compound	symmetry	theory	remark	result
Pt-Pd-Co compound PtPdCo4	#216	EAM (force field)	-	shear modulus (Hill average) 74.63 GPa; Young's modulus (Hill average) 200.0 GPa; elastic constant C11 284.3 GPa; elastic constant C12 170.4 GPa; elastic constant C44 89.47 GPa; highest zone-centre vibration of the computed cell 458.1 cm⁻¹
Nb-Ru compound Nb3Ru	#223	r2SCAN meta-GGA	-	shear modulus (Hill average) 76.60 GPa; Young's modulus (Hill average) 205.9 GPa; elastic constant C11 384.3 GPa; elastic constant C12 138.0 GPa; elastic constant C44 55.20 GPa; highest zone-centre vibration of the computed cell 302.5 cm⁻¹
BaBiBO4	#12	DFT (PBEsol)	-	shear modulus (Hill average) 26.72 GPa; Young's modulus (Hill average) 68.51 GPa; Poisson's ratio (Hill average) 0.282; longitudinal speed of sound in a polycrystal 3.649 km/s; transverse speed of sound in a polycrystal 2.011 km/s
TiRu3C (titanium ruthenium carbide)	#221	MACE-MPA-0 (machine-learned potential)	-	shear modulus (Hill average) 105.7 GPa; Young's modulus (Hill average) 282.4 GPa; elastic constant C11 512.4 GPa; elastic constant C12 173.3 GPa; elastic constant C44 76.33 GPa; Poisson's ratio (Hill average) 0.336
WMoRu2	Pmmm	PET-OMat-S (machine-learned potential)	-	shear modulus (Hill average) 112.8 GPa; Young's modulus (Hill average) 297.8 GPa; Poisson's ratio (Hill average) 0.320; longitudinal speed of sound in a polycrystal 5.638 km/s; transverse speed of sound in a polycrystal 2.900 km/s; elastic Debye temperature 392.8 K
Ta-Nb-Ru compound TaNb3Ru6	#38	PET-OMat-S (machine-learned potential)	-	shear modulus (Hill average) 65.15 GPa; Young's modulus (Hill average) 177.8 GPa; highest zone-centre vibration of the computed cell 253.8 cm⁻¹; energy of mixing from Ta2Ru3 and Nb2Ru3 in the I4/mmm structure 0.601 meV/atom; Poisson's ratio (Hill average) 0.364; longitudinal speed of sound in a polycrystal 5.242 km/s
Sc2InN3 (scandium indium nitride)	#47	PET-OMAD-S (machine-learned potential)	-	shear modulus (Hill average) 127.3 GPa; Young's modulus (Hill average) 312.9 GPa; Poisson's ratio (Hill average) 0.229; longitudinal speed of sound in a polycrystal 7.855 km/s; transverse speed of sound in a polycrystal 4.657 km/s; elastic Debye temperature 677.7 K
Ti-Cu-Al compound TiCuAl	#74	MACE-MPA-0 (machine-learned potential)	-	shear modulus (Hill average) 70.40 GPa; Young's modulus (Hill average) 176.9 GPa; Poisson's ratio (Hill average) 0.256; longitudinal speed of sound in a polycrystal 6.428 km/s; transverse speed of sound in a polycrystal 3.680 km/s; elastic Debye temperature 496.5 K
LaAuS2O	#4	DFT (PBEsol)	-	shear modulus (Hill average) 13.70 GPa; Young's modulus (Hill average) 38.03 GPa; highest zone-centre vibration of the computed cell 503.3 cm⁻¹; Poisson's ratio (Hill average) 0.388; longitudinal speed of sound in a polycrystal 3.485 km/s; transverse speed of sound in a polycrystal 1.492 km/s
TiHfCN	#119	MACE-MPA-0 (machine-learned potential)	-	shear modulus (Hill average) 194.0 GPa; Young's modulus (Hill average) 470.3 GPa; elastic constant C11 568.6 GPa; elastic constant C12 133.5 GPa; elastic constant C13 125.5 GPa; elastic constant C33 545.0 GPa
La2CuAgGe2 (lanthanum copper silver germanide)	#187	MACE-MPA-0 (machine-learned potential)	-	shear modulus (Hill average) 33.34 GPa; Young's modulus (Hill average) 85.09 GPa; elastic constant C11 136.3 GPa; elastic constant C12 46.79 GPa; elastic constant C13 46.42 GPa; elastic constant C33 62.63 GPa
CaZnBr2 (calcium zinc bromide)	#166	DFT-LDA	doubtful: it relaxed to a cell whose proportions differ from the given one's by over 8%	shear modulus (Hill average) 6.86 GPa; Young's modulus (Hill average) 17.56 GPa; elastic constant C11 30.21 GPa; elastic constant C12 7.21 GPa; elastic constant C13 7.70 GPa; elastic constant C33 17.60 GPa
PbGe2Te3	#8	DFT (PBEsol)	-	shear modulus (Hill average) 19.19 GPa; Young's modulus (Hill average) 49.59 GPa; Poisson's ratio (Hill average) 0.292; longitudinal speed of sound in a polycrystal 3.040 km/s; transverse speed of sound in a polycrystal 1.648 km/s
CuAgHgGeS4	#82	PET-OMat-S (machine-learned potential)	-	shear modulus (Hill average) 21.57 GPa; Young's modulus (Hill average) 57.84 GPa; highest zone-centre vibration of the computed cell 342.0 cm⁻¹; energy of mixing from Cu2HgGeS4 and Ag2HgGeS4 in the I-42m structure 1.217 meV/atom; Poisson's ratio (Hill average) 0.341; longitudinal speed of sound in a polycrystal 4.064 km/s
Cr2In	I4/mmm	PET-OMat-S (machine-learned potential)	-	shear modulus (Hill average) 66.20 GPa; Young's modulus (Hill average) 157.7 GPa; elastic constant C11 175.3 GPa; elastic constant C12 22.24 GPa; elastic constant C13 64.10 GPa; elastic constant C33 116.2 GPa
HfNiSi (hafnium nickel silicide)	#139	MACE-MPA-0 (machine-learned potential)	-	shear modulus (Hill average) 85.35 GPa; Young's modulus (Hill average) 216.7 GPa; elastic constant C11 216.8 GPa; elastic constant C12 111.7 GPa; elastic constant C13 121.7 GPa; elastic constant C33 281.2 GPa